Na2Mg3F8 [C2/m]; diffusion Monte Carlo on cohesion (with LDA's fixed nodes); cohesive energy E_coh from diffusion quantum Monte Carlo: 4.62 eV per atom
AlRbF4 [P4/mbm]; diffusion Monte Carlo on cohesion (with LDA's fixed nodes); cohesive energy E_coh from diffusion quantum Monte Carlo: 5.03 eV per atom